Calculated properties

scalar-relativistic ωB97M-V predicts that a single gas-phase pair of neutral Ne and P atoms (lowest electronic state found, relative to the separate atoms) (remark: not checked against measurements) has an interaction energy (0.35 Å apart) of 997.4 eV, an interaction energy (0.4 Å apart) of 719.4 eV, an interaction energy (0.45 Å apart) of 540.2 eV, an interaction energy (0.5 Å apart) of 420.5 eV, an interaction energy (0.6 Å apart) of 260.6 eV and an interaction energy (0.7 Å apart) of 149.8 eV.
scalar-relativistic LDA gives a single gas-phase pair of neutral Ni and Mo atoms (lowest electronic state found, relative to the separate atoms) (remark: not checked against measurements) an interaction energy (0.6 Å apart) of 1005.1 eV, an interaction energy (0.7 Å apart) of 538.0 eV, an interaction energy (0.8 Å apart) of 301.1 eV, an interaction energy (0.9 Å apart) of 175.4 eV, an interaction energy (1 Å apart) of 104.2 eV and an interaction energy (1.1 Å apart) of 61.79 eV.
scalar-relativistic Hartree-Fock gives a single gas-phase pair of neutral Cl and Rb atoms (lowest electronic state found, relative to the separate atoms) (remark: not checked against measurements) an interaction energy (0.5 Å apart) of 1228.5 eV, an interaction energy (0.6 Å apart) of 700.3 eV, an interaction energy (0.7 Å apart) of 439.1 eV, an interaction energy (0.8 Å apart) of 291.3 eV, an interaction energy (0.9 Å apart) of 197.6 eV and an interaction energy (1 Å apart) of 134.0 eV.
scalar-relativistic ωB97M-V predicts that an isolated pair of neutral Mo and Re atoms (lowest electronic state found, relative to the separate atoms) (remark: not checked against measurements; lacks spin-orbit coupling, which matters here) has an interaction energy (1.1 Å apart) of 131.0 eV, an interaction energy (1.2 Å apart) of 77.17 eV, an interaction energy (1.3 Å apart) of 44.31 eV, an interaction energy (1.4 Å apart) of 24.32 eV, an interaction energy (1.5 Å apart) of 12.40 eV and an interaction energy (1.6 Å apart) of 5.555 eV.
scalar-relativistic r2SCAN gives a single gas-phase pair of neutral Si and I atoms (lowest electronic state found, relative to the separate atoms) (remark: not checked against measurements) an interaction energy (0.6 Å apart) of 825.1 eV, an interaction energy (0.7 Å apart) of 503.1 eV, an interaction energy (0.8 Å apart) of 310.8 eV, an interaction energy (0.9 Å apart) of 199.4 eV, an interaction energy (1 Å apart) of 133.0 eV and an interaction energy (1.1 Å apart) of 91.24 eV.
scalar-relativistic CCSD(T) gives a single gas-phase pair of neutral Ti and Lu atoms (lowest electronic state found, relative to the separate atoms) (remark: not checked against measurements) an interaction energy (1.1 Å apart) of 81.24 eV, an interaction energy (1.2 Å apart) of 51.95 eV, an interaction energy (1.3 Å apart) of 33.32 eV, an interaction energy (1.4 Å apart) of 21.24 eV, an interaction energy (1.5 Å apart) of 13.36 eV and an interaction energy (1.6 Å apart) of 8.194 eV.
scalar-relativistic LDA predicts that a single gas-phase pair of neutral Li and Ba atoms (lowest electronic state found, relative to the separate atoms) (remark: not checked against measurements) has an interaction energy (0.1 Å apart) of 11092.3 eV, an interaction energy (0.125 Å apart) of 7677.1 eV, an interaction energy (0.15 Å apart) of 5617.0 eV, an interaction energy (0.2 Å apart) of 3313.5 eV, an interaction energy (0.25 Å apart) of 2088.6 eV and an interaction energy (0.3 Å apart) of 1384.6 eV.
scalar-relativistic MP2 predicts that a single gas-phase pair of neutral Tc and Bi atoms (lowest electronic state found, relative to the separate atoms) (remark: not checked against measurements; lacks spin-orbit coupling, which matters here; less sure, as one determinant describes the pair poorly) has an interaction energy (1.6 Å apart) of 24.98 eV.
scalar-relativistic CCSD(T) gives a single gas-phase pair of neutral Na and Ba atoms (lowest electronic state found, relative to the separate atoms) (remark: not checked against measurements) an interaction energy (1.1 Å apart) of 75.94 eV, an interaction energy (1.2 Å apart) of 54.39 eV, an interaction energy (1.3 Å apart) of 39.77 eV, an interaction energy (1.4 Å apart) of 29.33 eV, an interaction energy (1.5 Å apart) of 21.68 eV and an interaction energy (1.6 Å apart) of 15.97 eV.
scalar-relativistic CCSD(T) gives an isolated pair of neutral Si and Pd atoms (lowest electronic state found, relative to the separate atoms) (remark: not checked against measurements; less sure, as one determinant describes the pair poorly) an interaction energy (0.8 Å apart) of 261.9 eV.
scalar-relativistic ωB97M-V predicts that an isolated pair of neutral B and Cl atoms (lowest electronic state found, relative to the separate atoms) (remark: not checked against measurements) has an interaction energy (0.7 Å apart) of 102.1 eV, an interaction energy (0.8 Å apart) of 64.36 eV, an interaction energy (0.9 Å apart) of 37.88 eV, an interaction energy (1 Å apart) of 20.48 eV, an interaction energy (1.1 Å apart) of 9.530 eV and an interaction energy (1.2 Å apart) of 2.828 eV.
scalar-relativistic MP2 predicts that a single gas-phase pair of neutral C and Cs atoms (lowest electronic state found, relative to the separate atoms) (remark: not checked against measurements) has an interaction energy (0.45 Å apart) of 948.4 eV, an interaction energy (0.5 Å apart) of 708.9 eV, an interaction energy (0.6 Å apart) of 409.9 eV, an interaction energy (0.7 Å apart) of 251.3 eV, an interaction energy (0.8 Å apart) of 162.1 eV and an interaction energy (0.9 Å apart) of 107.3 eV.
scalar-relativistic CCSD(T) predicts that a single gas-phase pair of neutral H and Ba atoms (lowest electronic state found, relative to the separate atoms) (remark: not checked against measurements) has an interaction energy (0.4 Å apart) of 257.8 eV, an interaction energy (0.45 Å apart) of 194.5 eV, an interaction energy (0.5 Å apart) of 150.5 eV, an interaction energy (0.6 Å apart) of 93.53 eV, an interaction energy (0.7 Å apart) of 59.00 eV and an interaction energy (0.8 Å apart) of 37.70 eV.
scalar-relativistic PBE0 predicts that a single gas-phase pair of neutral V and Ta atoms (lowest electronic state found, relative to the separate atoms) (remark: not checked against measurements) has an interaction energy (0.3 Å apart) of 9350.3 eV, an interaction energy (0.35 Å apart) of 6224.6 eV, an interaction energy (0.4 Å apart) of 4234.4 eV, an interaction energy (0.45 Å apart) of 2943.2 eV, an interaction energy (0.5 Å apart) of 2099.0 eV and an interaction energy (0.6 Å apart) of 1136.5 eV.
scalar-relativistic ωB97M-V predicts that an isolated pair of neutral Hf and Pb atoms (lowest electronic state found, relative to the separate atoms) (remark: not checked against measurements; lacks spin-orbit coupling, which matters here) has an interaction energy (2 Å apart) of 3.812 eV, an interaction energy (2.2 Å apart) of 0.365 eV and an interaction energy (2.4 Å apart) of -0.964 eV.
scalar-relativistic PBE0 gives an isolated pair of neutral K and Rh atoms (lowest electronic state found, relative to the separate atoms) (remark: not checked against measurements) an interaction energy (1.2 Å apart) of 43.86 eV, an interaction energy (1.3 Å apart) of 27.38 eV, an interaction energy (1.4 Å apart) of 16.67 eV, an interaction energy (1.5 Å apart) of 9.767 eV, an interaction energy (1.6 Å apart) of 5.423 eV and an interaction energy (1.8 Å apart) of 1.258 eV.
scalar-relativistic MP2 predicts that a single gas-phase pair of neutral B and Ti atoms (lowest electronic state found, relative to the separate atoms) (remark: not checked against measurements) has an interaction energy (0.8 Å apart) of 56.55 eV, an interaction energy (0.9 Å apart) of 32.24 eV, an interaction energy (1.1 Å apart) of 10.14 eV, an interaction energy (1.2 Å apart) of 5.240 eV, an interaction energy (1.3 Å apart) of 2.250 eV and an interaction energy (1.4 Å apart) of 0.734 eV.
scalar-relativistic CCSD(T) predicts that a single gas-phase pair of neutral In and Cs atoms (lowest electronic state found, relative to the separate atoms) (remark: not checked against measurements) has an interaction energy (0.45 Å apart) of 4921.5 eV, an interaction energy (0.5 Å apart) of 3639.8 eV, an interaction energy (0.6 Å apart) of 2049.8 eV, an interaction energy (0.7 Å apart) of 1212.3 eV, an interaction energy (0.8 Å apart) of 769.8 eV and an interaction energy (0.9 Å apart) of 490.5 eV.
scalar-relativistic LDA predicts that an isolated pair of neutral Cu and Ta atoms (lowest electronic state found, relative to the separate atoms) (remark: not checked against measurements) has an interaction energy (0.35 Å apart) of 7500.7 eV, an interaction energy (0.4 Å apart) of 5042.6 eV, an interaction energy (0.45 Å apart) of 3511.4 eV, an interaction energy (0.5 Å apart) of 2513.2 eV, an interaction energy (0.6 Å apart) of 1341.2 eV and an interaction energy (0.7 Å apart) of 723.9 eV.
scalar-relativistic LDA gives a single gas-phase pair of neutral Cr and Nb atoms (lowest electronic state found, relative to the separate atoms) (remark: not checked against measurements) an interaction energy (0.6 Å apart) of 912.8 eV, an interaction energy (0.7 Å apart) of 519.2 eV, an interaction energy (0.8 Å apart) of 287.7 eV, an interaction energy (0.9 Å apart) of 161.6 eV, an interaction energy (1 Å apart) of 91.54 eV and an interaction energy (1.1 Å apart) of 50.98 eV.
scalar-relativistic r2SCAN gives a single gas-phase pair of neutral Zr and Rh atoms (lowest electronic state found, relative to the separate atoms) (remark: not checked against measurements) an interaction energy (0.7 Å apart) of 879.5 eV, an interaction energy (0.8 Å apart) of 523.5 eV and an interaction energy (0.9 Å apart) of 307.3 eV.
scalar-relativistic r2SCAN gives a single gas-phase pair of neutral Sr and In atoms (lowest electronic state found, relative to the separate atoms) (remark: not checked against measurements) an interaction energy (0.7 Å apart) of 940.9 eV, an interaction energy (0.8 Å apart) of 568.7 eV, an interaction energy (0.9 Å apart) of 349.1 eV, an interaction energy (1 Å apart) of 222.2 eV, an interaction energy (1.1 Å apart) of 146.6 eV and an interaction energy (1.2 Å apart) of 99.28 eV.
scalar-relativistic r2SCAN gives a single gas-phase pair of neutral Ti and Sr atoms (lowest electronic state found, relative to the separate atoms) (remark: not checked against measurements) an interaction energy (0.6 Å apart) of 836.1 eV, an interaction energy (0.7 Å apart) of 511.6 eV and an interaction energy (0.8 Å apart) of 319.1 eV.
scalar-relativistic Hartree-Fock predicts that a single gas-phase pair of neutral Ne and Cr atoms (lowest electronic state found, relative to the separate atoms) (remark: not checked against measurements) has an interaction energy (0.9 Å apart) of 75.08 eV, an interaction energy (1 Å apart) of 50.15 eV, an interaction energy (1.1 Å apart) of 32.42 eV, an interaction energy (1.2 Å apart) of 20.69 eV, an interaction energy (1.3 Å apart) of 13.21 eV and an interaction energy (1.4 Å apart) of 8.560 eV.